Computed values

Q: What does r2SCAN give for Sc₃MgGa₂ (space group P3̄m1)?
A: The CIELAB lightness L* is 80, the CIELAB red-green coordinate a* is 0.00, the CIELAB yellow-blue coordinate b* is 1 and the chroma C* is 1.

Q: What does r2SCAN give for Ba2SnGe3 (space group Fmmm)?
A: The CIELAB lightness L* is 68, the CIELAB red-green coordinate a* is 2, the CIELAB yellow-blue coordinate b* is -4 and the chroma C* is 5.

Task: estimate the r2SCAN result for CaNi₂Zn₉ (space group P6/mmm).
Answer: CIELAB lightness L* 83, CIELAB red-green coordinate a* -4, CIELAB yellow-blue coordinate b* -1 and chroma C* 4

Q: What does r2SCAN give for YCu2B2C (space group I4/mmm)?
A: The CIELAB lightness L* is 69, the CIELAB red-green coordinate a* is 2, the CIELAB yellow-blue coordinate b* is 1 and the chroma C* is 2.

Task: estimate the r2SCAN result for Ti2Rh3Ga (space group P-3m1).
Answer: CIELAB lightness L* 74, CIELAB red-green coordinate a* 0.00, CIELAB yellow-blue coordinate b* -1 and chroma C* 1

Q: What does r2SCAN give for CaPt5Ge2 (space group Immm)?
A: The CIELAB lightness L* is 79, the CIELAB red-green coordinate a* is -1, the CIELAB yellow-blue coordinate b* is 0.00 and the chroma C* is 1.

Task: estimate the r2SCAN result for TiNb₂P (space group Cmcm).
Answer: CIELAB lightness L* 79, CIELAB red-green coordinate a* -1, CIELAB yellow-blue coordinate b* 3 and chroma C* 3

Q: What does r2SCAN give for Ca2LaAl9 (space group R-3m)?
A: The CIELAB lightness L* is 85, the CIELAB red-green coordinate a* is 2, the CIELAB yellow-blue coordinate b* is 2 and the chroma C* is 3.

Task: estimate the r2SCAN result for Sr₂Pd₂Ag (space group Immm).
Answer: CIELAB lightness L* 72, CIELAB red-green coordinate a* 0.00, CIELAB yellow-blue coordinate b* 1 and chroma C* 1

Q: What does r2SCAN give for Rh₄Ir₅ (space group I4/mmm)?
A: The CIELAB lightness L* is 91, the CIELAB red-green coordinate a* is -1, the CIELAB yellow-blue coordinate b* is 1 and the chroma C* is 2.

Q: What does r2SCAN give for URuAl (space group P6̄2m)?
A: The CIELAB lightness L* is 79, the CIELAB red-green coordinate a* is 1, the CIELAB yellow-blue coordinate b* is 1 and the chroma C* is 1.

Q: What does r2SCAN give for CrNi₂Rh (space group P4/mmm)?
A: The CIELAB lightness L* is 87, the CIELAB red-green coordinate a* is -1, the CIELAB yellow-blue coordinate b* is -1 and the chroma C* is 2.

Q: What does r2SCAN give for Mg₂In₆Sn (space group P1̄)?
A: The CIELAB lightness L* is 93, the CIELAB red-green coordinate a* is 0.00, the CIELAB yellow-blue coordinate b* is 0.00 and the chroma C* is 0.00.

Task: estimate the r2SCAN result for Pd₅TlSb (space group P4/mmm).
Answer: CIELAB lightness L* 85, CIELAB red-green coordinate a* 0.00, CIELAB yellow-blue coordinate b* 7 and chroma C* 7

Task: estimate the r2SCAN result for MgGa (space group P4/mmm).
Answer: CIELAB lightness L* 88, CIELAB red-green coordinate a* 8, CIELAB yellow-blue coordinate b* -3 and chroma C* 8

Task: estimate the r2SCAN result for CaRh₄Sn₆ (space group I4̄2m).
Answer: CIELAB lightness L* 77, CIELAB red-green coordinate a* 0.00, CIELAB yellow-blue coordinate b* -1 and chroma C* 1

Task: estimate the r2SCAN result for EuAgP (space group P6₃/mmc).
Answer: CIELAB lightness L* 70, CIELAB red-green coordinate a* -3, CIELAB yellow-blue coordinate b* -7 and chroma C* 8

Q: What does r2SCAN give for Mg3ZnGa2 (space group Cmmm)?
A: The CIELAB lightness L* is 88, the CIELAB red-green coordinate a* is -2, the CIELAB yellow-blue coordinate b* is -4 and the chroma C* is 5.

Task: estimate the r2SCAN result for HoPd₂Ge₂ (space group I4/mmm).
Answer: CIELAB lightness L* 74, CIELAB red-green coordinate a* 7, CIELAB yellow-blue coordinate b* 8 and chroma C* 11

Q: What does r2SCAN give for CaPdSi2 (space group Cmcm)?
A: The CIELAB lightness L* is 68, the CIELAB red-green coordinate a* is 5, the CIELAB yellow-blue coordinate b* is 4 and the chroma C* is 7.

Task: estimate the r2SCAN result for HfOsSi (space group P-62m).
Answer: CIELAB lightness L* 72, CIELAB red-green coordinate a* -3, CIELAB yellow-blue coordinate b* -7 and chroma C* 7

Task: estimate the r2SCAN result for Ba₂Ni₅Sn₄ (space group C2/m).
Answer: CIELAB lightness L* 71, CIELAB red-green coordinate a* 4, CIELAB yellow-blue coordinate b* 4 and chroma C* 6

Q: What does r2SCAN give for TlSc₃N₂ (space group P6₃/mmc)?
A: The CIELAB lightness L* is 76, the CIELAB red-green coordinate a* is -4, the CIELAB yellow-blue coordinate b* is 20 and the chroma C* is 21.

Task: estimate the r²SCAN+rVV10 result for Sn₂SbSe₆ (space group C2/m).
Answer: CIELAB lightness L* 62, CIELAB red-green coordinate a* -1, CIELAB yellow-blue coordinate b* -5 and chroma C* 5